We ran r2SCAN on a Sr substitutional on Rh in cubic Rh3Ti (space group Pm-3m, no. 221) (1 in 24) and found that its substitution energy is 3.6 eV.